formula	space group	method	volume [Å³/atom]
Ti2MnPt2CuMg2	P-4m2	r²SCAN	14.6